First-principles data

| Compound | Space group | System | Functional | Result |
|---|---|---|---|---|
| tetragonal Sc$_4$Ge$_2$O | I4/mmm, #139 | - | DFT-LDA | DOS within ~0.2 eV of E$_F$ 1.063 states/eV per atom |
| trigonal PbCoRuO$_6$(11-20) slab | P312, #149 | slab thickness = 5.0 Å | GGA-PBEsol | net magnetization 0.33 Bohr magnetons per atom |
| monoclinic ZnCd$_2$PbSe$_4$ | Cm, #8 | - | r²SCAN | computed minimum direct band gap 1.461 eV |
| orthorhombic CuSrO$_2$(100) slab | - | slab thickness = 8.9 Å | BEEF-vdW | DOS within ~0.2 eV of E$_F$ 0.272 states/eV per atom |